Simulation summary

Calculations on substitutional Sn on the Al site (Sn_{Al}) in AlInO₃ (space group R3c, no. 161) (1 in 8) with PBEsol yield a substitution energy of 5.17 eV. With PET-OMat-S+D3(BJ) (machine-learned potential), we obtain for an isolated sheet of Sb₄SeTe₅ (space group P2/m, no. 10) (1 layer) a formation energy from the elements of -0.08 eV/atom. With MS2, we obtain for NaAgSc2Se4 (space group P4/mmm) an average DOS within approximately ±0.4 eV of the Fermi level of 0.222 states/eV per atom. Calculations on substitutional Ta on the Hf site (Ta_{Hf}) (site 1 of 2) in ZrHf₃S₈ (space group P-3m1, no. 164) (1 in 9) with HSE06 (remark: doubtful) yield a calculated largest gap near EF of 1.081 eV, a total spin magnetic moment of the cell of 0.500 μ_B and a largest local spin magnetic moment μ_spin of 0.182 μ_B.